DFT results

Ga₂Al₅P₇ (space group R3m), uniaxially strained by -2% along [112̄0] by HSE06 => volume per atom 20 Å³ per atom
NbTa₅Mo₆ (space group Immm), at a pressure of 3 GPa by PBEsol => volume per atom 16 Å³ per atom
CoPt₂Ni₅ (space group I4/mmm) by r2SCAN => volume per atom 12 Å³ per atom
Fe₇Pt (space group I4/mmm) by vdW-DF2 => volume per atom 13 Å³ per atom
CeCu₂Pb₂ (space group I4/mmm) by MACE-MPA-0 (machine-learned potential) => volume per atom 23 Å³ per atom
Ga₄NP₂As (space group Pm) by GFN1-xTB (tight binding) => volume per atom 20 Å³ per atom
TiNb₄ (space group C2/m), uniaxially strained by +0.8% along [100] by r2SCAN => volume per atom 18 Å³ per atom
YMnFeSi2 (space group F222), I-4m2 order by PBEsol => volume per atom 15 Å³ per atom